Pt₂NiGa (space group No. 123), +4.5% shear strain between [001] and [100] / PBEsol / calculated VBM–CBM gap 0.00 eV